Simulation summary

compound	system	theory	remark	result
Ti segregant at the N-terminated Rh(111)/WC-type TaN(0001) coincidence interface	1 solute per 1.00 nm², 16:13 surface unit cell match, twist angle 13.9°, TaN strain 1.5% and 1.5%	DFT (r2SCAN)	this method missed its lab check; an idealized interface, with no sites tried inside the TaN; the host has moments that may be an artifact; the fracture surfaces are metastable	Rice-Wang embrittlement energy per solute atom, signed negative for embrittlers and positive for cohesion enhancers, solute ending up on the TaN fracture surface -0.25 eV; shift in the work of separation per unit interface area due to segregation, for cleavage leaving the solute on TaN -0.04 J/m²
Zr at the coincidence interface of Mo(110) with Ru(0001)	one solute atom per 1.05 nm², matched at 15:16 surface cells, rotated by 24.7°, Ru strained by 3% and 0.9%	DFT-PBEsol	the same calculation in r2SCAN missed its lab check; an idealized interface, with no sites tried inside the Ru	Rice-Wang strengthening energy per solute atom (positive = strengthening, negative = embrittling), solute remaining on the Mo surface -0.65 eV
scandium at the Σ9 (221)[1-10] symmetric tilt grain boundary in bcc molybdenum	0.89 nm² per solute atom	RPBE	only its sign in r2SCAN was checked against measurements	solute-induced change in the work of separation per solute atom in the Rice-Wang model, lowest-energy site on either fracture surface (negative = embrittling) -0.27 eV
Ga at the Mo/SiO2 coincidence phase boundary, (110) plane of Mo against the O-terminated (0001) plane of α-quartz SiO2	1 solute per 1.19 nm², 17:6 surface unit cell match, twist angle 4.7°, SiO2 strain -0.9% and -4.3%	DFT-PBEsol	the same calculation in r2SCAN missed its lab check; an idealized interface, with no sites tried inside the SiO2; the partner has distorted; the conductor would break within itself first; the fracture surfaces are metastable; the bare oxygen-rich face may have a lower form	Rice-Wang strengthening energy per solute atom (positive = strengthening, negative = embrittling), solute remaining on the Mo surface -1.94 eV
sulfur segregated at the Ru(0001)∥TiN(001) coincidence interface	1 solute per 1.01 nm², 16:11 surface unit cell match, twist angle 4.3°, TiN strain 3.1% and -0.2%	RPBE	the same calculation in r2SCAN missed its lab check; an idealized interface, with no sites tried inside the TiN	Rice-Wang strengthening energy per solute atom (positive = strengthening, negative = embrittling), solute remaining on the Ru surface -2.30 eV
Ta occupying Ru sites at the coincidence-lattice interface of RuAl(110) against Ti-terminated TiN(111)	1 solute per 1.64 nm², 13:21 surface unit cell match, twist angle 11.3°, TiN strain 1.7% and -1.2%	DFT-PBEsol	the same calculation in r2SCAN missed its lab check; an idealized interface, with no sites tried inside the TiN; the conductor would break within itself first	Rice-Wang embrittlement energy per solute atom, signed negative for embrittlers and positive for cohesion enhancers, solute ending up on the RuAl fracture surface -1.07 eV
Ti substituting for Al at the coincidence interface of Al3Sc(111) with Ti(0001)	one solute atom per 0.87 nm², with Ti strained -1.6% and -1.6% to fit a 1:4 surface-cell match at 0° rotation	RPBE	the same calculation in r2SCAN missed its lab check; an idealized interface, with no sites tried inside the Ti; the conductor would break within itself first	Rice-Wang embrittlement energy per solute atom, signed negative for embrittlers and positive for cohesion enhancers, solute ending up on the Al3Sc fracture surface 0.08 eV
Nb impurity at the coincidence interface of (110)-oriented Mo and (0001)-oriented Ti	one solute atom per 1.05 nm², with Ti strained 1.4% and -0.6% to fit a 15:14 surface-cell match at 0.4° rotation	DFT-PBEsol	the same calculation in r2SCAN missed its lab check; an idealized interface, with no sites tried inside the Ti; the partner has distorted; may depend strongly on the coverage	Rice-Wang strengthening energy per solute atom (positive = strengthening, negative = embrittling), solute remaining on the Ti surface 2.26 eV
Sb at the Cu(111)/bcc Ta(110) coincidence interface	one solute atom per 0.78 nm², with Ta strained 3.1% and -2.7% to fit a 14:10 surface-cell match at 10.2° rotation	RPBE	the same calculation in r2SCAN missed its lab check; an idealized interface, with no sites tried inside the Ta; the conductor would break within itself first	Rice-Wang strengthening energy per solute atom (positive = strengthening, negative = embrittling), solute remaining on the Cu surface -0.88 eV
Nb segregant at the coincidence interface between Mo(110) and β-Si3N4(0001)	1 solute per 1.05 nm², 15:2 surface unit cell match, twist angle 19.5°, Si3N4 strain 3.6% and 1.5%	DFT (r2SCAN)	this method missed its lab check; an idealized interface, with no sites tried inside the Si3N4; the fracture surfaces are metastable; the parted face has a broken bond, near which the guest sits; includes a transfer of charge that parted faces wouldn't have	Rice-Wang embrittlement energy per solute atom, signed negative for embrittlers and positive for cohesion enhancers, solute ending up on the Si3N4 fracture surface -0.84 eV; shift in the work of separation per unit interface area due to segregation, for cleavage leaving the solute on Si3N4 -0.13 J/m²
B at the coincidence-site interface formed by Ru(0001) and low (α) quartz SiO2(0001) with O termination	1 solute per 0.82 nm², 13:4 surface unit cell match, twist angle 13.9°, SiO2 strain -0.9% and -0.9%	DFT (r2SCAN)	this method missed its lab check; an idealized interface, with no sites tried inside the SiO2; may depend strongly on the coverage; the fracture surfaces are metastable; the bare oxygen-rich face may have a lower form	Rice-Wang strengthening energy per solute atom (positive = strengthening, negative = embrittling), solute remaining on the Ru surface 1.94 eV; ΔW_sep (solute on the Ru fracture surface) 0.38 J/m²
F at the coincidence-lattice interface between Cu(111) and Si-terminated 3C-SiC(111)	1 solute per 0.72 nm², 13:9 surface unit cell match, twist angle 13.9°, SiC strain -1.4% and -1.4%	RPBE	the same calculation in r2SCAN missed its lab check; an idealized interface, with no sites tried inside the SiC; the conductor would break within itself first	Rice-Wang strengthening energy per solute atom (positive = strengthening, negative = embrittling), solute remaining on the Cu surface 0.03 eV
Ni segregated to the coincidence interface between Ru(0001) and Si-terminated 3C-SiC(111)	1 solute per 0.76 nm², 4:3 surface unit cell match, twist angle 30°, SiC strain 1.4% and 1.4%	DFT-PBEsol	the same calculation in r2SCAN missed its lab check; an idealized interface, with no sites tried inside the SiC	Rice-Wang strengthening energy per solute atom (positive = strengthening, negative = embrittling), solute remaining on the Ru surface 0.13 eV
In segregated to the coincidence interface between Mo(110) and Si-terminated 3C-SiC(111)	1 solute per 0.84 nm², 6:5 surface unit cell match, twist angle 19.5°, SiC strain 2.3% and 0.2%	RPBE	the same calculation in r2SCAN missed its lab check; an idealized interface, with no sites tried inside the SiC	Rice-Wang strengthening energy per solute atom (positive = strengthening, negative = embrittling), solute remaining on the Mo surface -2.23 eV
In at the Σ13 (31-40) symmetric tilt grain boundary about [0001] in hcp Ru	0.83 nm² per solute atom	DFT-PBEsol	only its sign in r2SCAN was checked against measurements	solute-induced change in the work of separation per solute atom in the Rice-Wang model, lowest-energy site on either fracture surface (negative = embrittling) -1.69 eV
In at the coincidence-site interface joining Cu(001) to TiN(001)	1 solute per 0.83 nm², 13:9 surface unit cell match, twist angle 33.7°, TiN strain 1.5% and 1.5%	DFT (r2SCAN)	this method missed its lab check; an idealized interface, with no sites tried inside the TiN	Rice-Wang strengthening energy per solute atom (positive = strengthening, negative = embrittling), solute remaining on the Cu surface -0.61 eV; ΔW_sep (solute on the Cu fracture surface) -0.12 J/m²
Ge at the Cu/SiO2 coincidence phase boundary, (111) plane of Cu against the O-terminated (0001) plane of α-quartz SiO2	1 solute per 0.66 nm², 4:1 surface unit cell match, twist angle 0°, SiO2 strain 2.8% and 2.8%	RPBE	the same calculation in r2SCAN missed its lab check; an idealized interface, with no sites tried inside the SiO2; the conductor would break within itself first; the bare oxygen-rich face may have a lower form	Rice-Wang strengthening energy per solute atom (positive = strengthening, negative = embrittling), solute remaining on the Cu surface -0.39 eV
Sn replacing Ti at the (113) twin boundary in C54-phase TiSi2	1 solute atom per 0.72 nm², axes chosen with a < b < c	RPBE	not checked against measurements; the fracture surfaces are metastable	Δ(2γ_int) per solute atom in the Rice-Wang model, solute in the as-cleaved position (negative = embrittling) -1.58 eV
interstitial C at the NiAl(110)/Si-terminated 3C-SiC(111) interface	1 solute per 1.16 nm², 10:14 surface unit cell match, twist angle 10.9°, SiC strain 1.4% and -0.6%	DFT-PBEsol	the same calculation in r2SCAN missed its lab check; an idealized interface, with no sites tried inside the SiC	Rice-Wang embrittlement energy per solute atom, signed negative for embrittlers and positive for cohesion enhancers, solute ending up on the NiAl fracture surface 0.08 eV
P impurity at a coherent Ir(111)–Ru(0001) interface	one solute atom per 0.77 nm², with Ru strained 0.5% and 0.5% to fit a 1:1 surface-cell match at 0° rotation	DFT (r2SCAN)	this method missed its lab check; an idealized interface, with no sites tried inside the Ru; the conductor would break within itself first	Rice-Wang strengthening energy per solute atom (positive = strengthening, negative = embrittling), solute remaining on the Ir surface -3.51 eV; ΔW_sep (solute on the Ir fracture surface) -0.73 J/m²
Si substituted on the Cu sublattice at the Al-terminated θ-CuAl2(001) ‖ N-terminated WC-type TaN(0001) coincidence interface	1 solute per 1.08 nm², 3:15 surface unit cell match, twist angle 15°, TaN strain 0.1% and -3.7%	RPBE	the same calculation in r2SCAN missed its lab check; an idealized interface, with no sites tried inside the TaN; may depend strongly on the coverage; the conductor would break within itself first; the fracture surfaces are metastable	Rice-Wang embrittlement energy per solute atom, signed negative for embrittlers and positive for cohesion enhancers, solute ending up on the CuAl2 fracture surface -0.24 eV
W occupying an Al site at the coincidence-site-lattice Σ5 (310)[001] symmetric tilt boundary in θ-CuAl2	0.91 nm² per solute atom	DFT (r2SCAN)	not checked against measurements	solute-induced change in the work of separation per solute atom in the Rice-Wang model, lowest-energy site on either fracture surface (negative = embrittling) 0.25 eV; ΔW_sep (solute at its lowest-energy fracture-surface site) 0.04 J/m²; segregation energy at the free surface for the solute in its preferred site on either fracture surface, zero at a substitutional site in bulk CuAl2 (negative = segregates) -0.30 eV
W in place of Al at the RuAl(110) / TaN(0001) (WC-type, Ta-terminated) coincidence interface	1 solute per 1.51 nm², 6:10 surface unit cell match, twist angle 24.7°, TaN strain 1.6% and -0.5%	DFT (r2SCAN)	this method missed its lab check; an idealized interface, with no sites tried inside the TaN; its electronic state is unsure; the host has moments that may be an artifact; the conductor would break within itself first	Rice-Wang embrittlement energy per solute atom, signed negative for embrittlers and positive for cohesion enhancers, solute ending up on the RuAl fracture surface -0.26 eV; shift in the work of separation per unit interface area due to segregation, for cleavage leaving the solute on RuAl -0.03 J/m²
Ni-for-Al substitution at the coincidence-site-lattice interface of Al3Sc(111) with O-terminated α-quartz SiO2(0001)	1 solute per 0.87 nm², 3:4 surface unit cell match, twist angle 30°, SiO2 strain 1.7% and 1.7%	RPBE	the same calculation in r2SCAN missed its lab check; an idealized interface, with no sites tried inside the SiO2; the partner has distorted; a lower structure may exist; the conductor would break within itself first; the fracture surfaces are metastable; the bare oxygen-rich face may have a lower form	Rice-Wang embrittlement energy per solute atom, signed negative for embrittlers and positive for cohesion enhancers, solute ending up on the Al3Sc fracture surface 1.13 eV
tantalum on Si sites in the tetragonal MoSi2(110) / Ti-terminated TiN(111) coincidence interface	1 solute per 0.71 nm², 4:9 surface unit cell match, twist angle 0.1°, TiN strain 0.9% and 0.6%	RPBE	the same calculation in r2SCAN missed its lab check; an idealized interface, with no sites tried inside the TiN; the conductor would break within itself first	Rice-Wang embrittlement energy per solute atom, signed negative for embrittlers and positive for cohesion enhancers, solute ending up on the MoSi2 fracture surface -0.92 eV
interstitial O at the Σ5 (310)[001] symmetric tilt grain boundary in CsCl-type NiAl	one solute atom per 0.78 nm²	DFT-PBEsol	not checked against measurements	solute-induced change in the work of separation per solute atom in the Rice-Wang model, lowest-energy site on either fracture surface (negative = embrittling) -1.60 eV
bcc W Σ5 (210)[001] symmetrical tilt grain boundary with Mg impurity	0.90 nm² per solute atom	RPBE	only its sign in r2SCAN was checked against measurements	Δ(2γ_int) per solute atom in the Rice-Wang model, solute in the as-cleaved position (negative = embrittling) -0.65 eV
W substitution for Mo at the (114)[1-10] symmetric tilt GB in C11b-type MoSi2	0.81 nm² per solute atom	RPBE	not checked against measurements; the fracture surfaces are metastable	solute-induced change in the work of separation per solute atom in the Rice-Wang model, lowest-energy site on either fracture surface (negative = embrittling) 0.03 eV
Mn substituting for Ru at the Σ9 (221)[1-10] symmetric tilt grain boundary in CsCl-type RuAl	one solute atom per 0.80 nm²	RPBE	not checked against measurements; the fracture surfaces are metastable	solute-induced change in the work of separation per solute atom in the Rice-Wang model, lowest-energy site on either fracture surface (negative = embrittling) -0.83 eV
Sb substituting for Si at the coincidence interface of C54 TiSi2(001) with Ti-terminated TiN(111)	one solute atom per 1.38 nm², matched at 7:19 surface cells, rotated by 4.2°, TiN strained by -3.1% and -3.6%, with a the shortest axis and c the longest	RPBE	the same calculation in r2SCAN missed its lab check; an idealized interface, with no sites tried inside the TiN; the host has moments that may be an artifact; the interface was relaxed in a higher electronic state; the conductor would break within itself first	Rice-Wang embrittlement energy per solute atom, signed negative for embrittlers and positive for cohesion enhancers, solute ending up on the TiN fracture surface -2.02 eV
Rh-site Sn at the [1-10] symmetric tilt Σ3 (112) grain boundary in CsCl-type RhAl	0.87 nm² per solute atom	DFT (r2SCAN)	not checked against measurements	solute-induced change in the work of separation per solute atom in the Rice-Wang model, lowest-energy site on either fracture surface (negative = embrittling) -3.61 eV; ΔW_sep (solute at its lowest-energy fracture-surface site) -0.67 J/m²; segregation energy at the free surface for the solute in its preferred site on either fracture surface, zero at a substitutional site in bulk RhAl (negative = segregates) -5.39 eV
interstitial B at the coincidence interface of Si-terminated NiSi2(111) with N-terminated TiN(111)	one solute atom per 0.88 nm², matched at 7:12 surface cells, rotated by 10.9°, TiN strained by -2.8% and -2.8%	DFT (r2SCAN)	this method missed its lab check; an idealized interface, with no sites tried inside the TiN; the conductor would break within itself first; the fracture surfaces are metastable	Rice-Wang embrittlement energy per solute atom, signed negative for embrittlers and positive for cohesion enhancers, solute ending up on the TiN fracture surface -2.45 eV; shift in the work of separation per unit interface area due to segregation, for cleavage leaving the solute on TiN -0.45 J/m²